Calculated properties

the reaction Cu(hfac)2* → Cu(CF3C(O)CC(CF3)O)(hfac)* + H* on Cu(111), hfac: hexafluoroacetylacetonate
functional: RPBE//rev-vdW-DF2
remark: this method puts whole depositions too far uphill
reaction energy (each species adsorbed separately): 0.94 eV

Mo(110) + 0.9 F nm⁻² (terrace), etch step *MoOF + *F → MoOF2(g) (the Mo is an adatom, and takes F from the terrace), 1.12 nm² slab cell
functional: RPBE//r2SCAN+rVV10
remark: not checked against measurements; the open-shell product is less sure
reaction energy (to the separated products): 3.40 eV
desorption energy of the gaseous product: 3.10 eV

CH3Cl* → CH3* + Cl* on Co/Si-terminated CoSi2(110)
functional: optB88-vdW//rev-vdW-DF2
remark: not checked against measurements
reaction energy (each species adsorbed separately): -1.24 eV

the reaction RuO(C6H6)* → Ru(C6H6)* + O* on Ru(0001)
functional: r2SCAN+rVV10//rev-vdW-DF2
remark: this method puts whole depositions too far uphill
reaction energy (each species adsorbed separately): -0.50 eV

(3 NH2 + 1 NH3) per 4 top Al atoms on AlN(0001), reaction N-H* + Ru(EtCp)(NC4H4) → N-Ru(EtCp)* + pyrrole (Ru(EtCp)(NC4H4) = (ethylcyclopentadienyl)(pyrrolyl)ruthenium), in-plane cell area 1.00 nm²
functional: r2SCAN+rVV10
remark: not checked against measurements; other bonds change too; the polar slab has an unscreened field
reaction energy (from the separated reactants to the adsorbed products): 0.82 eV
reaction energy (from the separated reactants to the separated products): 1.40 eV
desorption energy of the gaseous product: 0.58 eV

OH-terminated amorphous Al2O3 (7.2 OH nm⁻²), reaction O-H* + MoCl5 → O-MoCl4* + HCl at a full inhibitor layer of pyrrole (bound by pyrrole + OH* → C4H4N* + H2O; 2.7 per nm²), less one molecule per cell,, in-plane cell area 1.11 nm²
functional: rev-vdW-DF2//r2SCAN+rVV10
remark: not checked against measurements; one patch of a glass that a learned potential made; the separated products may be too high; the slab has a lower form
reaction energy (from the separated reactants to the separated products): -0.86 eV

reaction cyclo[CH(SiH)CHCHCHCH]* → (Cp)* + SiH* on Ni/Si-terminated NiSi(010) (axes b < a < c)
functional: r2SCAN+rVV10//rev-vdW-DF2
remark: not checked against measurements
reaction energy (each species adsorbed separately): -0.26 eV

the reaction SiFCH3* → CH3* + SiF* on Si-terminated tetragonal WSi2(112)
functional: RPBE//rev-vdW-DF2
remark: not checked against measurements; the surface itself rearranges
reaction energy (each species adsorbed separately): -0.14 eV

CH3C(CH2)NH(a) → CH3C(CH2)N(a) + H(a) on the Si-terminated (111) face of NiSi2
functional: optB88-vdW//rev-vdW-DF2
remark: not checked against measurements
reaction energy (each species adsorbed separately): 0.14 eV

otherwise hydrogen-terminated Si(001) 2x1 surface, reaction Ga(CH3)3(g) → Ga(CH3)2* + CH3* (dissociative adsorption) at neighbouring atoms of two dimers in one row (bare Ge and bare Ge), in-plane supercell area 2.36 nm²
functional: RPBE//r2SCAN+rVV10
remark: not checked against measurements
reaction energy (from the separated reactants to the product): -1.67 eV

dissociation of TaBr2* into TaBr* and Br* on N-terminated ε-TaN(10-11)
functional: r2SCAN+rVV10//rev-vdW-DF2
remark: this method puts whole depositions too far uphill
reaction energy (each species adsorbed separately): -0.39 eV

elementary step CH3OH* + Cl* → CH3O* + HCl* on W(110)
functional: r2SCAN+rVV10//rev-vdW-DF2
remark: not checked against measurements
reaction energy (each species adsorbed separately): 0.97 eV

reaction Ti(CH3)2Cp2* + H* → Ti(CH3)Cp2* + CH4* on Si-terminated C54-TiSi2(111)
functional: rev-vdW-DF2
remark: this method puts whole depositions too far uphill
reaction energy (each species adsorbed separately): -0.98 eV

bond cleavage in CH3C* yielding CH2C* and H* on the Mo/N-terminated (001) facet of β-phase Mo2N
functional: rev-vdW-DF2
remark: not checked against measurements
reaction energy (each species adsorbed separately): -0.20 eV

reaction Ir(MeCp)(cod)* + O* → Ir(cyclo[C(CH2)CHCHCHCH])(cod)* + OH* on Ir(211), cod: 1,5-cyclooctadiene
functional: RPBE//rev-vdW-DF2
remark: this method puts whole depositions too far uphill
reaction energy (each species adsorbed separately): -0.50 eV

clean Co(0001), reaction EtOH → C2H5O* + H* (by C-H scission; EtOH = ethanol), in-plane cell area 0.84 nm²
functional: RPBE//r2SCAN+rVV10
remark: not checked against measurements
reaction energy (from the separated reactants to the adsorbed products): 0.66 eV

Si-rich hydrogenated amorphous silicon nitride (a-SiN:H, 13 at.% H, Si52N56H16 supercell), reaction Si-Si + HF → Si-F + H-Si of one molecule with one Si-Si bond, at one 2.56 Å bond picked for a low transition state, with the attacked Si bonded to 1 H, 2 N and 1 Si, and the leaving Si to 1 N and 3 Si at angles of 89°, 118° and 126° to the bond
functional: PBE0-D3(BJ) on r2SCAN+rVV10 geometries
remark: the same calculation in r2SCAN+rVV10 missed its lab check on reaction energies; the glass is a bond-switching model
reaction energy (from the free gas and the empty glass, negative if favourable): -1.04 eV

the reaction cyclo[CH(SiI)CHCHCHCH]* → cyclo[CH(Si)CHCHCHCH]* + I* on Si-terminated TiSi(210) (axes b < c < a)
functional: r2SCAN+rVV10//rev-vdW-DF2
remark: not checked against measurements
reaction energy (each species adsorbed separately): 0.24 eV

OH-terminated amorphous SiO2 (4.1 OH nm⁻²), reaction Ru(acac)2(CO)2 → Ru(acac)2(CO)* + CO (Ru(acac)2(CO)2 = bis(acetylacetonato)dicarbonylruthenium), in-plane cell area 1.45 nm²
functional: ωB97M-V//r2SCAN+rVV10
remark: not checked against measurements; one patch of a glass that a learned potential made; the slab has a lower form
reaction energy (from the separated reactants to the adsorbed products): -0.33 eV
reaction energy (from the separated reactants to the separated products): -0.11 eV
desorption energy of the gaseous product: 0.22 eV

the reaction CH2C(CH2)CCH* → CH2C(CH)CCH* + H* on Ru/Si-terminated CsCl-type RuSi(110)
functional: r2SCAN+rVV10//rev-vdW-DF2
remark: not checked against measurements
reaction energy (each species adsorbed separately): 0.23 eV

otherwise hydrogen-terminated Si(001) 2x1 surface, reaction SiH2CH3* + H* → SiH2* + CH4(g) (elimination from an adsorbed fragment; the group's CH3 leaves with the other site's H) at neighbouring atoms of two dimers in one row (Si-SiH2CH3 and Si-H), in-plane supercell area 2.36 nm²
functional: r2SCAN+rVV10
remark: not checked against measurements
reaction energy (to the separated products, at the best site found): 1.01 eV

TiN(111) + 1 ML O (next-layer N sites) + 1/3 ML H (on O), reaction O-H* + Si(nPr)(OMe)3 → O-Si(nPr)(OMe)2* + MeOH (Si(nPr)(OMe)3 = trimethoxy(propyl)silane), in-plane cell area 0.93 nm²
functional: rev-vdW-DF2//r2SCAN+rVV10
remark: not checked against measurements
reaction energy (from the separated reactants to the adsorbed products): -1.25 eV
reaction energy (from the separated reactants to the separated products): -0.69 eV
desorption energy of the gaseous product: 0.57 eV

CH2CHC(a) → CHCHC(a) + H(a) on the Al-terminated (110) face of Al3Ti
functional: rev-vdW-DF2
remark: not checked against measurements
reaction energy (each species adsorbed separately): 0.22 eV

Re(0001) with 1.0 Br per nm² on its terrace, etch step *ReBr + *Br → ReBr2(g) (the Re is an adatom, and takes Br from the terrace), 1.05 nm² cell
functional: r2SCAN+rVV10
remark: not checked against measurements
reaction energy (to the adsorbed products, before desorption): 0.26 eV